First-principles data

compound; space group; case; method; remark; result
GaIn2As3; I-4m2, #119; (100) facet, film thickness 8.4 Å; SCAN; -; E_vac − E_CBM 3.97 eV
ordered AlP0.5As0.5; P3m1, #156; -; DFT-PBEsol; -; "unit cell dimension a 3.941 angstrom; cell parameter along the c axis 19.29 angstrom"
WTaO4; Cmmm, #65; (010) facet, film thickness 14.1 Å; DFT (LDA); -; WF 5.33 eV
Ta2ZrC3; P-3m1, #164; -; optB86b-vdW; -; electronic DOS in a window of about ±0.4 eV centered on the Fermi energy 0.303 states/eV per atom
MnLi4Na2Cl8; I4/mmm, #139; -; MACE-MPA-0 (machine-learned potential); -; volume 20.7 Å^3/atom
FeMoB; P-62m, #189; -; LDA (VWN); -; magnetic moment per atom 0.37 μB per atom
Ga6PSb5; P1, #1; -; PBE+D3(BJ); -; computed energy gap between occupied and unoccupied states 0.028 eV
CuPt-ordered InGaAs2; R3m; (11-20) surface, 6.2 Å film; PBEsol+D3; doubtful: it includes the strain energy of another functional's geometry; surface energy σ 0.80 J/m^2
MgZn4O5; Cm; N substituting for O (site 1 of 5), 1 in 15; DFT-PBEsol; -; "unit cell dimension a 10.70 angstrom; unit-cell edge length b 3.231 angstrom; cell parameter along the c axis 7.885 angstrom; average distance from the dopant site to its 4 nearest neighbors 1.932 angstrom; change in average atomic volume -0.066 %"
Ni3Ti-type Pt3Hf; -; Y-on-Hf substitution (site 1 of 2), 1 out of 8; optB88-vdW; -; electronic DOS in a window of about ±0.4 eV centered on the Fermi energy 0.338 states/eV per atom
Fe3Co2Ni; P4/mmm; (110) surface, 6.1 Å film; DFT-PBE; -; "⟨d_NN⟩ 2.408 angstrom; slab thickness between the outermost nuclei 4.160 angstrom; min. internuclear distance 2.352 angstrom"
Nb4AsP3; Cm; under +1% of biaxial strain in the (001) plane ({101} on the underlying tetragonal axes); DFT (LDA); -; electronic DOS in a window of about ±0.4 eV centered on the Fermi energy 0.264 states/eV per atom
GaInPAs; R3m, #160; Si-on-P substitution, 1 out of 7; DFT-PBE; -; "unit cell dimension a 4.139 angstrom; cell parameter along the c axis 20.41 angstrom; average distance from the dopant site to its 4 nearest neighbors 2.516 angstrom; change in average atomic volume 0.606 %"
TiZrCd2O6; R3, #146; -; DFT-PBEsol; -; "average electronic part of the relative permittivity 5.689; n_∞ (orientational average) 2.385; birefringence n_∥ − n_⊥ relative to the optic axis -0.078"
ordered Ga0.5Al0.5N; P3m1, #156; -; PET-OMat-S (machine-learned potential); -; volume 11.2 Å^3/atom
WAl6O12; R-3, #148; -; DFT (r2SCAN); doubtful; average electron effective mass 6.71 m₀